Ga4SeS3 (P3m1), +1.2% uniaxial strain along [1-100] by HSE06@PBE → calculated smallest direct gap 2.030 eV
lithium manganese fluoride (Li3Mn2F7) (C2/c) by PBE+U → max. atomic spin moment m_s 4.670 μB
Mg3SSe2 (P3m1) by DFT (LDA) → calculated smallest direct gap 2.440 eV
ordered Cd0.375Hg0.375Zn0.25Se (Cmm2), +1.6% biaxial strain parallel to (001) by Stillinger-Weber (force field) → volume per atom 27.0 Å^3/atom
potassium magnesium antimonide (KMgSb) (P4/nmm) by DFT (r2SCAN) (remark: without LO-TO splitting) → maximum zone-center phonon frequency (no LO-TO splitting) 269 cm⁻¹
Ta2O5 (Cmmm), +1% uniaxial strain along [010] by DFT (PBEsol) → ΔE vs. the undeformed cell 1.227 meV/atom, uniaxial stress (tension positive) 2.844 GPa
ordered Mg0.75Zn0.25O (P4/mmm), uniaxially strained by -3% along [001] by DFT (LDA) → lowest zone-center optical phonon frequency (negative if imaginary) 148.4 cm⁻¹, mean electronic dielectric constant ε_∞ 3.539, isotropically averaged refractive index n(λ → ∞) 1.881, optical birefringence (extraordinary minus ordinary) -0.051
lithium manganese cobalt oxide (Li6Mn2CoO6) (C2/c) by PBE+U → total magnetic moment per atom 0.00 Bohr magnetons per atom